Formula  Symmetry  Case  Functional  Remark  Result
diamond cubic Si  Fd-3m  Ga on Si's site next to Sn on Si's site, charge 0, spin 1/2, about C3v symmetry, nucleus: Si with 3 Si at 2.34 to 2.36 Å and 1 Ga at 2.36 Å, 3.94 Å from the atom with the most spin, mean of 3 alike  r2SCAN on HSE06 geometries  probably depends on the cell's size; the isotropic part lacks core polarization  Fermi-contact hyperfine coupling a for silicon-29 -3.17 MHz; anisotropic HF interaction constant b for ²⁹Si (defined by A∥ = a + 2b) -2.90 MHz
bare Ir(111) substrate  -  ordered monolayer of the thiol C12H26S (R-SH → RS* + ½ H2, R = dodecyl), 1-molecule cell, 3.93 molecules/nm²  BEEF-vdW on rev-vdW-DF2 geometries  not checked against measurements  surface work function prior to functionalisation 5.71 eV
clean molybdenum (110) surface  -  reaction Mo(C6H6)2 → C12H11Mo* + H* (by C-H scission) at a full inhibitor layer of butanethiol (bound by BuSH → C4H9S* + ½ H2; 5.9 per nm²), less one molecule per cell,, 1.54 nm² of surface per supercell  rev-vdW-DF2//r2SCAN+rVV10  not checked against measurements; a spectator ligand has slipped on or left its metal; a structure isn't fully relaxed  energy of the transition state with respect to the separated reactants 2.83 eV; ΔE‡ shift of the TS level by the inhibitor (inhibited − uninhibited, best site on each) 5.76 eV; reaction energy with the products still adsorbed, referenced to the separated reactants 1.77 eV
alpha-quartz silicon(IV) oxide  #154  substitutional Cr impurity at the Si site (Cr_{Si}), total magnetization (μB): 2 for q = 0, 3 for q = -1  HSE  -  (0/-) acceptor level above the valence band 4.70 eV; (0/-) acceptor level below the conduction band 3.12 eV
amorphous Al₂O₃ with 7.2 OH/nm²  -  reaction O-[C3H7Cl2Si]* + MoCl5 → O-MoCl4* + [C3H7Cl2Si]Cl at a full inhibitor layer of trichloro(propyl)silane (bound by Si(nPr)Cl3 + H* → SiC3H7Cl2* + HCl; 2.7 per nm²), 1.11 nm² of surface per supercell  rev-vdW-DF2//r2SCAN+rVV10  not checked against measurements; one patch of a glass that a learned potential made; the slab has a lower form  energy of the transition state with respect to the separated reactants 0.90 eV; ΔE‡ (from the adsorbed state) 1.61 eV; reaction energy with the products still adsorbed, referenced to the separated reactants -0.04 eV; energy of the separated products relative to the separated reactants -0.03 eV
amorphous-phase InGaZnO₄  -  O atom (neighbours Ga at 1.89 Å (which has 4 O), Ga at 1.91 Å (4 O), Zn at 2.08 Å (4 O), Zn at 2.14 Å (4 O); 2.8 Å from the defect) at an O vacancy (charge 0; the missing O was bonded to 2 Ga and 1 Zn; nearest metals Ga at 1.3 Å, Zn at 1.9 Å, Ga at 2.5 Å, Ga at 3.1 Å and Zn at 3.4 Å), convolved with a 1 eV broadening function, energies calibrated on the observed peak of ZnO  LAK with a full core hole on r2SCAN geometries  such values missed their lab check; a learned potential made the glass  O K-edge absorption onset at a cross section of 0.25 Mb 532.77 eV; center of mass of the O K-edge XAS spectrum between 528 and 548 eV 538.67 eV; location of the 1st of 2 maxima in the O K-edge absorption cross-section 535.3 eV; energy of the 2nd of 2 peaks in the O K-edge XANES 546.6 eV
gaseous APTES⁺  -  doublet, cation of: (3-aminopropyl)triethoxysilane  ωB97X-D3(BJ)  -  Hirshfeld partial charge on the NH₂ unit 0.42 e; algebraically smallest Hirshfeld charge of an individual CH₂ moiety -0.05 e; most positive Hirshfeld charge on a single CH₂ group 0.20 e; Hirshfeld charge on Si 0.50 e; minimum Hirshfeld atomic charge q(O) -0.26 e; maximum O partial atomic charge (Hirshfeld) -0.24 e
CO2 adsorbed on Rh(111) precovered with 11.9 F per nm²  -  1.01 nm² cell  rev-vdW-DF2  -  total net Bader charge summed over the adsorbate atoms 0.10 e; ΔΦ (after minus before adsorption) -0.37 eV; upper end of the adsorbate's harmonic vibrational spectrum 2341 cm^-1
amorphous-phase Ga₂O₃  -  Ga atom (bonded to 4 O; 3.76 Å from the defect) at an O vacancy holding one H (charge +1; as H on metal; the missing O was bonded to 4 Ga; nearest metals Ga at 1.8 Å, Ga at 2.1 Å, Ga at 2.2 Å, Ga at 2.3 Å and Ga at 3.4 Å)  r²SCAN  such values missed their lab check; a learned potential made the glass  nuclear quadrupole coupling constant C_Q of ⁷¹Ga 23.4 MHz; quadrupole asymmetry parameter η 0.33
a-InGaZnO (In:Ga:Zn = 2:1:1)  -  In atom (with a share of the trapped electrons; neighbours O at 2.09, 2.13, 2.21 and 2.22 Å; nearest metal In at 2.84 Å; 2.54 Å from the defect) at interstitial H (charge -1; as a hydroxyl; nearest metals Ga at 2.4 Å, In at 2.5 Å, In at 2.6 Å, Zn at 2.7 Å and In at 3.0 Å)  r²SCAN  not checked against measurements; a learned potential made the glass; it may ionize in a larger cell; metals trap two of the electrons, and in HSE06 such forms are almost never as stable as charge +1; without the cell's charged background, about 0.2 eV higher per unit of positive charge; with the core hole its sign may differ  initial-state In 1s binding energy relative to the average for indium in the defect-free film 0.43 eV; initial-state ΔBE(In 1s) vs. the same atom without the defect 0.43 eV
wurtzite GaN with 4.17% B on the cation sublattice  -  film orientation (0001), 0% biaxial strain, single quasi-random Ga₄₆B₂N₄₈ supercell, mono-domain  r²SCAN  not checked against measurements  piezoelectric tensor component e33 0.67 C m⁻²; piezoelectric tensor component e31 -0.38 C m⁻²; piezoelectric tensor component e15 -0.25 C m⁻²; clamped-film piezoelectric coefficient e31,f -0.54 C m⁻²
LiCa₂Si₃  #58  r2SCAN cell and atomic positions, with b > a > c  LAK + Boltzmann transport with a constant mean free path  not checked against measurements  transverse ordinary magnetoresistance Δρ/ρ0 (three-axis mean, B × mean free path = 100 T·nm) 1.3 %; transverse ordinary magnetoresistance Δρ/ρ0 (three-axis mean, B × mean free path = 1000 T·nm) 69 %; orbital Δρ∥/ρ0 averaged over three axes at Bℓ = 100 T·nm 0.65 %; orbital Δρ∥/ρ0 averaged over three axes at Bℓ = 1000 T·nm 17 %
SiO₂ on (001)-oriented Si  -  O atom (bonded to 2 Si at 1.62 to 1.63 Å with an angle of 148°; 2.0 Å from the defect's centre; 0.7 Å into the Si from the interface) at a Si dangling bond (backed by two Si and one O) with added F (charge 0; 0.7 Å into the Si from the interface) in a stack  HSE06 ΔSCF  atoms' shifts narrowly missed their lab check; one small model of the interface  O 1s chemical shift relative to the same atom in the absence of the defect 0.16 eV
a-InGaO (In:Ga = 1:2)  -  Ga atom (bonded to 5 O; 2.96 Å from the defect) at interstitial H (charge +1; as a hydroxyl; nearest metals Ga at 2.4 Å, Ga at 2.4 Å, Ga at 2.7 Å, Ga at 2.8 Å and Ga at 3.0 Å)  r²SCAN  not checked against measurements; a learned potential made the glass; includes a lasting rearrangement of the glass; without the cell's charged background, about 0.2 eV higher per unit of positive charge; with the core hole its sign may differ  initial-state Ga 1s binding energy relative to the average for gallium in the defect-free film -0.02 eV; initial-state ΔBE(Ga 1s) vs. the same atom without the defect 0.05 eV
gas-phase dissociative electron attachment e⁻ + BH2(OEt) → BH2⁻ + OEt  -  -  ωB97M-V//ωB97X-D3(BJ)  not checked against measurements; a ground state's spin is unsure; a structure keeps a stray imaginary mode  minimum energy thermochemically required for the reaction at 0 K 5.72 eV
SrTiO₃/BaZrO₃ superlattice (perovskite structure, (001) orientation)  -  repeated bilayer of 1 and 1 cation planes, free of stress, monoclinic space group Pc  r2SCAN+rVV10  not checked against measurements  mean bond distance around Zr 2.085 Å; minimum first-shell bond length R_min of Zr 2.060 Å; CN_eff(Zr) 6; maximum displacement of zirconium atoms from their ideal sites 0.05 Å; maximum displacement of oxygen atoms from their ideal sites 0.43 Å